First-principles data

- SiI2N(CH3)2(a) → N(CH3)2(a) + SiI2(a) at the Si-terminated Mo3Si(110) surface: harmonic transition-state theory on optB88-vdW//rev-vdW-DF2 (remark: the same calculation in rev-vdW-DF2 missed its lab check on barriers) decadic logarithm of the forward rate coefficient in s⁻¹ at 200 °C 3.5, decadic logarithm of the forward rate coefficient in s⁻¹ at 300 °C 4.9, decadic logarithm of the forward rate coefficient in s⁻¹ at 400 °C 5.9, common logarithm of the rate constant of the back reaction in s⁻¹ per site, at 300 °C and unit coverages 7.7
- the reaction RuO(OH)* → RuO* + OH* on Ru/Si-terminated CsCl-type RuSi(110): harmonic transition-state theory on rev-vdW-DF2 (remark: this method missed its lab check on barriers) decadic logarithm of the forward rate coefficient in s⁻¹ at 200 °C 4.0, decadic logarithm of the forward rate coefficient in s⁻¹ at 300 °C 5.6, decadic logarithm of the forward rate coefficient in s⁻¹ at 400 °C 6.7, common logarithm of the rate constant of the back reaction in s⁻¹ per site, at 300 °C and unit coverages 7.1
- BH* dissociation to B* and H* on the Ru(0001) surface: harmonic transition-state theory on RPBE//rev-vdW-DF2 decadic logarithm of the forward rate coefficient in s⁻¹ at 200 °C 9.3, decadic logarithm of the forward rate coefficient in s⁻¹ at 300 °C 9.9, decadic logarithm of the forward rate coefficient in s⁻¹ at 400 °C 10.4, common logarithm of the rate constant of the back reaction in s⁻¹ per site, at 300 °C and unit coverages 10.3
- reaction Al(CH3CH(CH2)CH3)2(CH3)* → Al(CH3CH(CH2)CH3)2* + CH3* on Al-terminated γ-TiAl(110): harmonic transition-state theory on r2SCAN+rVV10//rev-vdW-DF2 (remark: the same calculation in rev-vdW-DF2 missed its lab check on barriers; the slab's lower magnetic state isn't used) decadic logarithm of the forward rate coefficient in s⁻¹ at 200 °C 12.6, decadic logarithm of the forward rate coefficient in s⁻¹ at 300 °C 12.6, decadic logarithm of the forward rate coefficient in s⁻¹ at 400 °C 12.6, common logarithm of the rate constant of the back reaction in s⁻¹ per site, at 300 °C and unit coverages 10.7, log10 of the reaction probability per incident gas molecule at 300 °C 0.0
- Al(N(CH3)2)3(ad) + RhCl(CO)2(ad) → Al(N(CH3)2)3Cl(ad) + Rh(CO)2(ad) on RhAl(110) (Al/Rh-terminated): harmonic transition-state theory on RPBE//rev-vdW-DF2 log10 of the site-normalized forward rate constant in s⁻¹ at unit coverages, 200 °C 0.5, log10 of the site-normalized forward rate constant in s⁻¹ at unit coverages, 300 °C 2.7, log10 of the site-normalized forward rate constant in s⁻¹ at unit coverages, 400 °C 4.2, common logarithm of the rate constant of the back reaction in s⁻¹ per site, at 300 °C and unit coverages 3.5
- surface reaction MoCl5(ads) + SiH3(ads) → MoCl4(ads) + SiH3Cl(ads) on Mo(110): harmonic transition-state theory on rev-vdW-DF2 (remark: this method missed its lab check on barriers; only an estimate, as no saddle converged; further bonds break past the saddle) log10 of the site-normalized forward rate constant in s⁻¹ at unit coverages, 200 °C 5.9, log10 of the site-normalized forward rate constant in s⁻¹ at unit coverages, 300 °C 7.0, log10 of the site-normalized forward rate constant in s⁻¹ at unit coverages, 400 °C 7.8, common logarithm of the rate constant of the back reaction in s⁻¹ per site, at 300 °C and unit coverages 3.7
- elementary step CHNH2* + * → CHNH* + H* on Rh(111): harmonic transition-state theory on rev-vdW-DF2 (remark: this method missed its lab check on barriers) decadic logarithm of the forward rate coefficient in s⁻¹ at 200 °C 5.0, decadic logarithm of the forward rate coefficient in s⁻¹ at 300 °C 6.5, decadic logarithm of the forward rate coefficient in s⁻¹ at 400 °C 7.6, common logarithm of the rate constant of the back reaction in s⁻¹ per site, at 300 °C and unit coverages 4.2
- CH3(a) → CH2(a) + H(a) on the Si-terminated (111) face of NiSi2: harmonic transition-state theory on r2SCAN+rVV10//rev-vdW-DF2 (remark: the same calculation in rev-vdW-DF2 missed its lab check on barriers) decadic logarithm of the forward rate coefficient in s⁻¹ at 200 °C -7.5, decadic logarithm of the forward rate coefficient in s⁻¹ at 300 °C -4.0, decadic logarithm of the forward rate coefficient in s⁻¹ at 400 °C -1.6, common logarithm of the rate constant of the back reaction in s⁻¹ per site, at 300 °C and unit coverages 5.1
- Sc(CH3)I2* → ScI2* + CH3* on Al/Sc-terminated Al3Sc(111): harmonic transition-state theory on RPBE//rev-vdW-DF2 decadic logarithm of the forward rate coefficient in s⁻¹ at 200 °C 6.3, decadic logarithm of the forward rate coefficient in s⁻¹ at 300 °C 7.5, decadic logarithm of the forward rate coefficient in s⁻¹ at 400 °C 8.3, common logarithm of the rate constant of the back reaction in s⁻¹ per site, at 300 °C and unit coverages 9.2
- elementary step CH3OH* → CH2OH* + H* on the Si-terminated (011) surface of MnP-type RhSi (axes b < a < c): harmonic transition-state theory on optB88-vdW//rev-vdW-DF2 (remark: the same calculation in rev-vdW-DF2 missed its lab check on barriers) decadic logarithm of the forward rate coefficient in s⁻¹ at 200 °C -2.6, decadic logarithm of the forward rate coefficient in s⁻¹ at 300 °C -0.1, decadic logarithm of the forward rate coefficient in s⁻¹ at 400 °C 1.7, common logarithm of the rate constant of the back reaction in s⁻¹ per site, at 300 °C and unit coverages 1.3, log10 of the reaction probability per incident gas molecule at 300 °C -8.8
- elementary step CHCHCCH* + * → CHCCHC* + H* on Ir(211): harmonic transition-state theory on optB88-vdW//rev-vdW-DF2 (remark: the same calculation in rev-vdW-DF2 missed its lab check on barriers) decadic logarithm of the forward rate coefficient in s⁻¹ at 200 °C 6.8, decadic logarithm of the forward rate coefficient in s⁻¹ at 300 °C 8.0, decadic logarithm of the forward rate coefficient in s⁻¹ at 400 °C 8.9, common logarithm of the rate constant of the back reaction in s⁻¹ per site, at 300 °C and unit coverages 6.8
- reaction Ru(Me-amd)2(CO)2* → Ru(CH3NC(CH3)NCH2)(Me-amd)(CO)2* + H* on Al-terminated RuAl(100), Me-amd: N,N'-dimethylacetamidinate: harmonic transition-state theory on optB88-vdW//rev-vdW-DF2 (remark: the same calculation in rev-vdW-DF2 missed its lab check on barriers) decadic logarithm of the forward rate coefficient in s⁻¹ at 200 °C -3.7, decadic logarithm of the forward rate coefficient in s⁻¹ at 300 °C -0.8, decadic logarithm of the forward rate coefficient in s⁻¹ at 400 °C 1.3, common logarithm of the rate constant of the back reaction in s⁻¹ per site, at 300 °C and unit coverages -17.0, log10 of the reaction probability per incident gas molecule at 300 °C -1.8